Computed values

Task: estimate the r²SCAN+U result for V₄Si₂O₁₁ (P1).
Answer: maximum local moment m_max 1.48 Bohr magnetons, magnetization 0.27 T and energy by which FM order is favored over the best competing order -1.4 meV per magnetic atom

Q: What does r2SCAN give for Na2GeIrO6 (R3)?
A: The maximum local moment m_max is 1.07 Bohr magnetons, the magnetization is 0.00 T and the energy by which FM order is favored over the best competing order is -51 meV per magnetic atom.

Q: What does r2SCAN give for Li₆TiI₈ (Fm3̄m) (remark: the magnetic order is undecided)?
A: The maximum local moment m_max is 1.68 Bohr magnetons, the magnetization is 0.00 T and the energy by which FM order is favored over the best competing order is 0.0 meV per magnetic atom.

Task: estimate the r2SCAN result for Mn₂Co₃NiSi₂ (P4₂/mcm).
Answer: maximum local moment m_max 3.28 Bohr magnetons, magnetization 1.39 T, spin polarization ratio at the Fermi energy (absolute value) 67 % and energy by which FM order is favored over the best competing order 141 meV per magnetic atom

Task: estimate the r²SCAN+U result for Cr₂O₃F (P2₁).
Answer: maximum local moment m_max 2.14 Bohr magnetons, magnetization 0.98 T, spin polarization ratio at the Fermi energy (absolute value) 100 % and energy by which FM order is favored over the best competing order 40.8 meV per magnetic atom

Task: estimate the r²SCAN+U result for SrBiMn2O6 (P21/m).
Answer: maximum local moment m_max 3.15 Bohr magnetons, magnetization 0.71 T, spin polarization ratio at the Fermi energy (absolute value) 100 % and energy by which FM order is favored over the best competing order 26 meV per magnetic atom

Task: estimate the r²SCAN+U result for LaCu4Fe3O12 (Im-3).
Answer: maximum local moment m_max 2.74 Bohr magnetons, magnetization 0.00 T and energy by which FM order is favored over the best competing order -33 meV per magnetic atom

Q: What does r2SCAN give for Ru₂O₅ (C2/c)?
A: The maximum local moment m_max is 0.96 Bohr magnetons, the magnetization is 0.00 T and the energy by which FM order is favored over the best competing order is -105 meV per magnetic atom.

Task: estimate the r2SCAN result for TmMn₆Al₆ (Imm2) (remark: 4f moments left out).
Answer: maximum local moment m_max 3.09 Bohr magnetons, magnetization 0.00 T, spin polarization ratio at the Fermi energy (absolute value) 0.0 % and energy by which FM order is favored over the best competing order -159 meV per magnetic atom

Task: estimate the r2SCAN result for triiron aluminide (P6₃/mmc).
Answer: maximum local moment m_max 2.60 Bohr magnetons, magnetization 1.75 T, spin polarization ratio at the Fermi energy (absolute value) 23 % and energy by which FM order is favored over the best competing order 55 meV per magnetic atom
In the lab, Fe3Al (ordered bcc, Fm-3m) shows an ordered moment of 2.14 μB (for Fe, Fe site with eight Fe neighbours). In the lab, Fe3Al (phase not stated) shows a saturation magnetisation of 1.4 T (13 wt% Al).

Task: estimate the r²SCAN+rVV10 result for SrLaNiO₄ (I4mm) (remark: the magnetic order is undecided).
Answer: maximum local moment m_max 0.98 Bohr magnetons, magnetization 0.00 T, spin polarization ratio at the Fermi energy (absolute value) 0.0 % and energy by which FM order is favored over the best competing order -1 meV per magnetic atom

Q: What does r²SCAN+U give for Li₇Fe₉O₁₆ (P1̄)?
A: The maximum local moment m_max is 4.01 Bohr magnetons, the magnetization is 1.37 T and the energy by which FM order is favored over the best competing order is -12 meV per magnetic atom.

Q: What does r2SCAN give for EuIn4 (C2/m)?
A: The maximum local moment m_max is 6.93 Bohr magnetons, the magnetization is 0.00 T, the spin polarization ratio at the Fermi energy (absolute value) is 0.0 % and the energy by which FM order is favored over the best competing order is -1 meV per magnetic atom.

Task: estimate the PBE result for Sc₂TaPt₅ (P4/mmm).
Answer: maximum local moment m_max 0.38 Bohr magnetons, magnetization 0.00 T, spin polarization ratio at the Fermi energy (absolute value) 0.0 % and energy by which FM order is favored over the best competing order -19.4 meV per magnetic atom

Task: estimate the r²SCAN+rVV10 result for (H3O)2MnF6 (P321).
Answer: maximum local moment m_max 2.43 Bohr magnetons, magnetization 0.00 T and energy by which FM order is favored over the best competing order -1 meV per magnetic atom

Task: estimate the r2SCAN result for MnFeVTe₃ (R3m).
Answer: maximum local moment m_max 4.36 Bohr magnetons, magnetization 0.00 T and energy by which FM order is favored over the best competing order -111 meV per magnetic atom

Task: estimate the r²SCAN+rVV10 result for Sr₄FeO₅ (C2).
Answer: maximum local moment m_max 3.29 Bohr magnetons, magnetization 0.00 T and energy by which FM order is favored over the best competing order -22 meV per magnetic atom

Q: What does r2SCAN give for FeNiAs₂ (Pmn2₁)?
A: The maximum local moment m_max is 2.04 Bohr magnetons, the magnetization is 0.40 T, the spin polarization ratio at the Fermi energy (absolute value) is 56 % and the energy by which FM order is favored over the best competing order is 24 meV per magnetic atom.

Q: What does r2SCAN give for Cs3CuCl2F3 (P-1) (remark: the magnetic order is undecided)?
A: The maximum local moment m_max is 0.75 Bohr magnetons, the magnetization is 0.05 T and the energy by which FM order is favored over the best competing order is 0.0 meV per magnetic atom.

Task: estimate the r2SCAN result for CoNi (R-3m).
Answer: maximum local moment m_max 1.96 Bohr magnetons, magnetization 1.39 T, spin polarization ratio at the Fermi energy (absolute value) 73 % and energy by which FM order is favored over the best competing order 95 meV per magnetic atom
Experiment gives Co0.5Ni0.5 (alloy, Fm-3m) a saturation moment per atom of 1.14 μB. Experiment gives CoNi (Fm-3m) an ordered moment of 1.8 μB (for Co, neutron diffraction).

Q: What does r²SCAN+U give for MgFe₂TiO₆ (R3)?
A: The maximum local moment m_max is 3.98 Bohr magnetons, the magnetization is 0.00 T and the energy by which FM order is favored over the best competing order is -9.2 meV per magnetic atom.

Task: estimate the PBE result for CsCr₅Te₂S₆ (C2/m).
Answer: maximum local moment m_max 2.52 Bohr magnetons, magnetization 0.00 T and energy by which FM order is favored over the best competing order -33 meV per magnetic atom

Task: estimate the r2SCAN result for Fe₃Pt (P4/mbm).
Answer: maximum local moment m_max 3.11 Bohr magnetons, magnetization 2.07 T, spin polarization ratio at the Fermi energy (absolute value) 59 % and energy by which FM order is favored over the best competing order 130 meV per magnetic atom
Experimentally, Fe3Pt (Cu3Au type, Pm-3m) has a saturation moment per atom of 2.24 μB (0 K, ordered state). Experimentally, Fe3Pt (ordered fcc, Pm-3m) has an ordered moment of 2.7 μB (for Fe).

Q: What does r2SCAN give for MnAuZn (I4mm)?
A: The maximum local moment m_max is 4.18 Bohr magnetons, the magnetization is 1.09 T, the spin polarization ratio at the Fermi energy (absolute value) is 20 % and the energy by which FM order is favored over the best competing order is 56.9 meV per magnetic atom.